Relaxed structures from a DFT study of Mn substituting for Al at the Σ9 (221)[1-10] symmetric tilt grain boundary in CsCl-type NiAl

They can include metastable forms and reference structures, such as a clean host or a free molecule. Learned potentials proposed many of the starting structures, and made any amorphous part.

A slab (Al83MnNi84, net moment 4.9 μB), relaxed in r2SCAN with the first 21 atoms held:
168
Lattice="6.075 6.075 0 -6.075 6.075 0 0 0 39.63" pbc="T T F"
Ni -2.024 4.349 16.581
Ni 2.026 4.349 16.581
Ni 0.001 10.424 16.581
Ni -4.049 5.957 16.733
Ni 0.001 5.957 16.733
Ni 4.051 5.957 16.733
Al -2.024 2.251 17.849
Al 2.026 2.251 17.849
Al 0.001 8.326 17.849
Al 0.001 0.313 17.891
Al -2.024 6.388 17.891
Al 2.026 6.388 17.891
Al -4.049 4.27 18.435
Al 0.001 4.27 18.435
Al 4.051 4.27 18.435
Ni 0.001 2.087 19.417
Ni -2.024 8.162 19.417
Ni 2.026 8.162 19.417
Ni -4.049 6.499 19.472
Ni 0.001 6.499 19.472
Ni 4.051 6.499 19.472
Al 0.006 0.629 6.488
Al -2.017 6.679 6.477
Al 2.029 6.678 6.477
Ni -4.044 8.027 7.008
Ni 0.006 8.006 6.979
Ni 4.056 8.027 7.009
Al 0.005 3.313 7.228
Al -2.016 9.369 7.261
Al 2.026 9.369 7.261
Ni 0.006 10.681 7.841
Ni -2.017 4.581 7.861
Ni 2.027 4.58 7.86
Al -4.044 5.94 8.198
Al 0.005 5.945 8.216
Al 4.053 5.94 8.199
Ni 0.005 1.226 8.838
Ni -2.037 7.283 8.82
Ni 2.046 7.284 8.82
Al -2.017 2.574 9.28
Al 2.024 2.574 9.28
Mn 0.004 8.655 9.271
Ni 0.004 3.935 9.694
Ni -2.037 10.029 9.699
Ni 2.046 10.03 9.7
Al -2.021 5.275 10.212
Al 2.028 5.276 10.212
Al 0.003 11.339 10.207
Ni -4.048 6.619 10.67
Ni 0.003 6.596 10.681
Ni 4.055 6.619 10.671
Al 0.002 1.903 11.176
Al -2.01 7.985 11.161
Al 2.015 7.985 11.161
Ni -2.026 3.255 11.644
Ni 2.03 3.253 11.643
Ni 0.003 9.336 11.675
Al -4.047 4.596 12.106
Al 0.002 4.584 12.106
Al 4.05 4.595 12.105
Ni -2.02 5.956 12.622
Ni 2.022 5.957 12.622
Ni 0.001 12.031 12.623
Al -4.045 7.308 13.045
Al 4.048 7.308 13.045
Al 0.001 7.304 13.053
Ni 0 2.54 13.566
Ni -2.022 8.618 13.563
Ni 2.023 8.618 13.564
Al -2.024 3.954 14.038
Al 2.026 3.953 14.037
Al 0.001 10.034 14.047
Ni -4.048 5.321 14.41
Ni 0 5.315 14.412
Ni 4.047 5.321 14.41
Al 0 0.494 15.147
Al -2.024 6.568 15.147
Al 2.025 6.568 15.148
Ni -4.049 8.033 15.357
Ni 0 8.034 15.361
Ni 4.048 8.033 15.357
Al 0.001 3.278 15.898
Al -2.025 9.356 15.897
Al 2.026 9.356 15.897
Al -2.024 5.571 20.412
Al 2.026 5.571 20.412
Al 0.001 11.646 20.412
Al -2.025 2.72 20.874
Al 2.025 2.72 20.873
Ni -4.05 4.189 20.867
Ni -0.001 4.189 20.867
Ni 4.049 4.189 20.867
Al 0.001 8.795 20.874
Ni 0 1.576 21.797
Ni -2.025 7.652 21.797
Ni 2.025 7.651 21.797
Al -4.049 6.248 22.135
Al 0.001 6.248 22.135
Al 4.051 6.248 22.136
Ni -2.025 4.799 22.662
Ni 2.025 4.798 22.662
Ni 0.001 10.873 22.662
Al 0 3.511 23.167
Al -2.025 9.586 23.168
Al 2.026 9.585 23.168
Ni -2.025 2.152 23.573
Ni 2.025 2.152 23.573
Ni 0 8.227 23.573
Al 0 0.79 24.09
Al -2.025 6.866 24.09
Al 2.025 6.865 24.09
Ni -4.05 5.531 24.538
Ni 0 5.531 24.537
Ni 4.05 5.531 24.539
Al -2.025 4.178 25.044
Al 2.025 4.178 25.044
Al 0 10.253 25.044
Ni 0 2.824 25.522
Ni -2.025 8.899 25.523
Ni 2.025 8.898 25.522
Al -4.05 7.559 25.977
Al 0 7.559 25.976
Al 4.05 7.56 25.977
Ni 0.001 0.126 26.499
Ni -2.024 6.201 26.498
Ni 2.026 6.202 26.499
Al -4.05 4.857 26.919
Al 0 4.857 26.918
Al 4.05 4.857 26.92
Ni -2.024 3.549 27.431
Ni 2.025 3.549 27.431
Ni 0 9.623 27.432
Al 0 2.123 27.889
Al -2.025 8.197 27.889
Al 2.025 8.198 27.889
Ni -4.051 6.829 28.305
Ni 0 6.829 28.303
Ni 4.05 6.83 28.305
Al -2.025 5.579 29.067
Al 2.026 5.578 29.067
Al 0 11.653 29.067
Ni -4.048 4.117 29.227
Ni 0.002 4.118 29.226
Ni 4.052 4.116 29.227
Al -2.024 2.8 29.747
Al 2.026 2.799 29.747
Al 0.001 8.872 29.747
Ni 0 1.709 30.37
Ni -2.025 7.784 30.371
Ni 2.028 7.784 30.371
Ni -4.048 6.186 30.623
Ni 0.002 6.187 30.622
Ni 4.052 6.185 30.623
Al 0.002 3.772 31.683
Al -2.023 9.847 31.683
Al 2.026 9.847 31.683
Al -2.022 5.977 31.942
Al 2.027 5.978 31.944
Al 0.002 12.053 31.944
Al -4.048 7.882 32.301
Al 0.001 7.881 32.302
Al 4.051 7.882 32.3
Ni -2.024 4.001 33.118
Ni 2.026 4.001 33.118
Ni -4.047 5.574 33.132
Ni 0.002 5.574 33.132
Ni 4.052 5.575 33.133
Ni 0.001 10.076 33.118

A slab (Al83MnNi84, net moment 4.8 μB), relaxed in r2SCAN with the first 21 atoms held:
168
Lattice="6.075 6.075 0 -6.075 6.075 0 0 0 39.63" pbc="T T F"
Ni -2.024 4.349 16.581
Ni 2.026 4.349 16.581
Ni 0.001 10.424 16.581
Ni -4.049 5.957 16.733
Ni 0.001 5.957 16.733
Ni 4.051 5.957 16.733
Al -2.024 2.251 17.849
Al 2.026 2.251 17.849
Al 0.001 8.326 17.849
Al 0.001 0.313 17.891
Al -2.024 6.388 17.891
Al 2.026 6.388 17.891
Al -4.049 4.27 18.435
Al 0.001 4.27 18.435
Al 4.051 4.27 18.435
Ni 0.001 2.087 19.417
Ni -2.024 8.162 19.417
Ni 2.026 8.162 19.417
Ni -4.049 6.499 19.472
Ni 0.001 6.499 19.472
Ni 4.051 6.499 19.472
Al 0.003 0.61 6.496
Al -2.022 6.685 6.496
Al 2.028 6.685 6.496
Ni -4.046 8.02 7.014
Ni 0.003 8.02 7.014
Ni 4.053 8.02 7.014
Al 0.003 3.304 7.236
Al -2.022 9.379 7.236
Al 2.028 9.379 7.236
Ni -2.022 4.577 7.86
Ni 2.028 4.577 7.86
Ni 0.003 10.652 7.86
Al -4.048 5.936 8.209
Al 0.002 5.936 8.208
Al 4.052 5.936 8.209
Ni 0.002 1.225 8.837
Ni -2.023 7.3 8.837
Ni 2.027 7.3 8.837
Al -2.024 2.574 9.283
Al 2.026 2.574 9.283
Al 0.001 8.649 9.283
Ni 0.002 3.94 9.694
Ni -2.023 10.015 9.694
Ni 2.027 10.015 9.694
Al -2.024 5.277 10.21
Al 2.026 5.277 10.211
Al 0.001 11.352 10.21
Ni -4.048 6.618 10.672
Ni 0.002 6.618 10.672
Ni 4.052 6.618 10.672
Al 0.001 1.907 11.177
Al -2.024 7.981 11.177
Al 2.026 7.981 11.177
Ni -2.024 3.257 11.645
Ni 2.026 3.257 11.645
Ni 0.001 9.332 11.645
Al -4.049 4.59 12.102
Al 0.001 4.59 12.102
Al 4.051 4.59 12.102
Ni -2.025 5.953 12.623
Ni 2.025 5.953 12.623
Ni 0 12.028 12.624
Al -4.05 7.306 13.047
Al 0 7.306 13.047
Al 4.051 7.306 13.047
Ni 0 2.539 13.568
Ni -2.025 8.614 13.568
Ni 2.025 8.614 13.568
Al -2.025 3.952 14.038
Al 2.025 3.953 14.038
Al 0 10.027 14.038
Ni -4.051 5.315 14.409
Ni -0.001 5.316 14.409
Ni 4.049 5.316 14.409
Al 0 0.491 15.147
Al -2.025 6.566 15.147
Al 2.025 6.566 15.147
Ni -4.051 8.033 15.359
Ni -0.001 8.033 15.359
Ni 4.049 8.033 15.359
Al 0.001 3.279 15.898
Al -2.024 9.353 15.898
Al 2.026 9.354 15.898
Al -2.024 5.571 20.412
Al 2.026 5.571 20.412
Al 0.001 11.646 20.412
Al -2.025 2.721 20.873
Al 2.025 2.721 20.873
Ni -4.051 4.189 20.868
Ni -0.001 4.19 20.866
Ni 4.05 4.189 20.868
Al 0 8.795 20.874
Ni 0 1.577 21.796
Ni -2.026 7.652 21.797
Ni 2.025 7.651 21.797
Al -4.05 6.248 22.136
Al 0 6.248 22.136
Al 4.051 6.248 22.136
Ni -2.026 4.799 22.662
Ni 2.026 4.799 22.662
Ni 0 10.872 22.663
Al 0 3.513 23.165
Al -2.025 9.585 23.169
Al 2.024 9.585 23.169
Ni -2.025 2.154 23.573
Ni 2.024 2.153 23.573
Ni -0.001 8.226 23.576
Al 0 0.791 24.089
Al -2.026 6.865 24.092
Al 2.025 6.866 24.092
Ni -4.053 5.531 24.538
Ni -0.001 5.533 24.539
Ni 4.051 5.532 24.538
Al -2.027 4.179 25.044
Al 2.025 4.179 25.044
Al -0.001 10.251 25.048
Ni -0.001 2.826 25.516
Ni -2.026 8.898 25.525
Ni 2.024 8.898 25.525
Al -4.051 7.56 25.976
Al -0.001 7.559 25.982
Al 4.048 7.56 25.976
Ni -0.001 0.127 26.495
Ni -2.028 6.202 26.503
Ni 2.026 6.201 26.503
Al -4.055 4.858 26.92
Al -0.002 4.86 26.916
Al 4.051 4.857 26.92
Ni -2.03 3.55 27.429
Ni 2.026 3.55 27.43
Ni -0.002 9.619 27.441
Al -0.003 2.126 27.877
Al -2.025 8.198 27.893
Al 2.02 8.198 27.893
Ni -4.053 6.834 28.304
Ni -0.003 6.831 28.318
Ni 4.048 6.834 28.305
Al -2.03 5.578 29.071
Al 2.025 5.578 29.071
Al -0.002 11.651 29.064
Ni -4.051 4.121 29.227
Ni -0.001 4.118 29.215
Ni 4.05 4.12 29.227
Al -2.029 2.803 29.747
Al 2.025 2.803 29.747
Al -0.002 8.874 29.767
Ni -0.002 1.707 30.336
Ni -2.029 7.785 30.378
Ni 2.025 7.785 30.378
Ni -4.049 6.189 30.624
Ni -0.001 6.158 30.631
Ni 4.047 6.189 30.624
Al -0.002 3.744 31.67
Al -2.014 9.856 31.679
Al 2.01 9.857 31.678
Al -0.001 12.096 31.937
Al -2.013 5.995 31.958
Al 2.01 5.994 31.958
Al -4.028 7.885 32.306
Mn -0.002 7.923 32.318
Al 4.023 7.885 32.306
Ni -2.037 4.001 33.114
Ni 2.032 4.001 33.115
Ni -0.002 5.501 33.142
Ni -4.051 5.581 33.127
Ni 4.049 5.581 33.127
Ni -0.002 10.181 33.174
